Task: estimate the PBEsol+DMFT result for orthorhombic MnCo3Pt7Ni5 (Imm2).
Answer: largest long-lived d-shell local moment in the paramagnetic state 3.722 μB and largest unscreened (instantaneous) d-shell local moment 3.860 μB

Q: What does PBEsol+DMFT give for Sr incorporated on the Ba sublattice in tetragonal NaBaNb2O6 (P4/mmm) (25% Sr doping)?
A: The largest long-lived d-shell local moment in the paramagnetic state is 0.111 μB and the largest unscreened (instantaneous) d-shell local moment is 1.423 μB.

Task: estimate the PBEsol+DMFT result for rhombohedral Ca2Rh3Ni (R-3m).
Answer: largest long-lived d-shell local moment in the paramagnetic state 0.142 μB and largest unscreened (instantaneous) d-shell local moment 1.137 μB

Q: What does PBEsol+DMFT give for Cu incorporated on the Ti sublattice in Ti2GaC MAX phase (P63/mmc) (sublattice concentration 1/16)?
A: The largest long-lived d-shell local moment in the paramagnetic state is 0.103 μB and the largest unscreened (instantaneous) d-shell local moment is 1.550 μB.